{"compound": "rhombohedral W2CrFe2N5", "space_group": "R3m", "method": "r²SCAN", "density [g/cm³]": 10.32, "energy above competing phases [meV/atom]": 22, "cohesive energy [eV/atom]": 5.74}
{"compound": "rhombohedral V4Ta2O9", "space_group": "R-3c", "method": "r2SCAN+U", "formation energy [eV per atom]": -2.64}
{"compound": "Ba3Ta2O7", "space_group": "I4/mmm", "method": "r²SCAN", "volume [Å³ per atom]": 15.0}
{"compound": "tetragonal FeZnO2", "space_group": "P-4m2", "method": "r2SCAN+U", "bulk modulus [GPa]": 139}
{"compound": "PdAg", "space_group": "P63/mmc", "system": "(10-12) surface", "method": "r²SCAN", "work function [eV]": 4.75}
{"compound": "tetragonal YSbO4", "space_group": "I41/a", "method": "r²SCAN", "formation energy [eV per atom]": -2.57}
{"compound": "rhombohedral AlIrSr2", "space_group": "R3m", "system": "(0001)-oriented surface", "method": "r2SCAN+rVV10", "surface energy [J/m²]": 0.36}
{"compound": "ErHgSn", "space_group": "P63/mmc", "system": "(11-20) surface", "method": "r²SCAN", "surface energy [J/m²]": 0.93}
{"compound": "tetragonal IrSc2O6", "space_group": "P42/mnm", "method": "r²SCAN", "largest atomic moment [μB]": 1.10, "magnetisation [T]": 0.00, "lead of parallel spins over the best other order [meV per magnetic atom]": -67}
{"compound": "monoclinic Nb2O3F3", "space_group": "P2", "method": "HSE", "volume [Å³ per atom]": 16.2}
{"compound": "rock salt protactinium carbide", "method": "r2SCAN+rVV10", "formation energy [eV per atom]": -0.58}
{"compound": "MgAl2Si4C6", "space_group": "P-3m1", "system": "carriers: holes", "method": "a model fitted to full electron-phonon transport (PBEsol, on bands fitted to HSE06's)", "best power factor with holes, as a mean over directions, by a model fitted to full matrix elements [μW/(cm K²)]": 9.6}
{"compound": "Na2W2O7", "space_group": "P21", "method": "Meep, on r2SCAN with the gap of HSE06", "wire-grid extinction ratio at 193 nm [dB]": 29.3, "wire-grid transmittance at 193 nm [%]": 27}
{"compound": "Sr5Sb2O2", "space_group": "Ima2", "system": "(110) surface", "method": "r2SCAN+rVV10", "surface energy [J/m²]": 0.76}
{"compound": "monoclinic (NO)F·4HF", "space_group": "Cc", "method": "r2SCAN+rVV10", "density [g/cm³]": 1.82, "energy above competing phases [meV/atom]": -13, "cohesive energy [eV/atom]": 3.33}
{"compound": "tetragonal Al3PtLa", "space_group": "I4mm", "method": "r²SCAN", "net magnetic moment [μB per atom]": 0.00}
{"compound": "rhombohedral Mg2TeI2", "space_group": "R3m", "method": "HSE06+D3", "net magnetic moment [μB per atom]": 0.00}
{"compound": "Cs2Ag2Cu2TaVTe8", "space_group": "P21", "method": "r2SCAN+rVV10", "volume [Å³ per atom]": 32.8}
{"compound": "monoclinic GaInCs2Te4", "space_group": "Cc", "method": "HSE", "theoretical band gap [eV]": 2.26}
{"compound": "monoclinic Ta2Mg5CaO2N6", "space_group": "Pc", "method": "r²SCAN", "net magnetic moment [μB per atom]": 0.00}
{"compound": "monoclinic AuSbTe", "space_group": "C2/c", "method": "HSE", "theoretical least direct gap [eV]": 0.70}
{"compound": "trigonal Zr2N2Te", "space_group": "P-3m1", "method": "HSE", "theoretical band gap [eV]": 0.00}
{"compound": "orthorhombic CuRhSi", "space_group": "Pnma", "method": "r²SCAN", "density [g/cm³]": 8.67, "energy above competing phases [meV/atom]": 84, "cohesive energy [eV/atom]": 5.15, "states at Fermi level [per eV per atom]": 0.38}
{"compound": "cubic Au3Sc3Sb4", "space_group": "I-43d", "method": "HSE", "theoretical least direct gap [eV]": 1.05, "theoretical band gap with spin-orbit coupling [eV]": 0.76}